Simulation summary

Crystal	Symmetry	Functional	Result	lab value
CoNbO4	I41md	DFT-r2SCAN	density 5.85 g cm⁻³; ΔE vs. competing phases 68 meV atom⁻¹; crystal binding energy relative to isolated atoms 5.92 eV atom⁻¹	-
Ca3PtBi2	Pnma	DFT-r2SCAN	density 6.97 g cm⁻³; ΔE vs. competing phases 16 meV atom⁻¹; crystal binding energy relative to isolated atoms 3.75 eV atom⁻¹; N(E_F) 0.03 per eV per atom	-
LaNiO3	Pnma	DFT-r2SCAN	density 7.23 g cm⁻³; ΔE vs. competing phases -65 meV atom⁻¹; crystal binding energy relative to isolated atoms 5.91 eV atom⁻¹; N(E_F) 0.11 per eV per atom	LaNiO3 (rhombohedral, R-3c): density 7.219 g/cm³
Li2Cd3O4	R-3m	DFT-r2SCAN	density 6.71 g cm⁻³; ΔE vs. competing phases 0 meV atom⁻¹; crystal binding energy relative to isolated atoms 3.47 eV atom⁻¹	-